DFT results

compound & space group & case & functional & result \\
\hline
Ga2SiS & I-42d & electrons & r2SCAN+SOC & Seebeck coefficient at 900 K (doping 1e+18 per cm³) -703 μV/K; Seebeck coefficient at 900 K (doping 1e+19 per cm³) -505 μV/K; Seebeck coefficient at 900 K (doping 1e+20 per cm³) -312 μV/K; Seebeck coefficient at 900 K (doping 1e+21 per cm³) -145 μV/K \\
Sm3AuO6 & P-1 & holes & r2SCAN+SOC & highest power factor over relaxation time (300 K) 11 ×10¹⁰ W/(m K² s); highest power factor over relaxation time (600 K) 19 ×10¹⁰ W/(m K² s); highest power factor over relaxation time (900 K) 21 ×10¹⁰ W/(m K² s) \\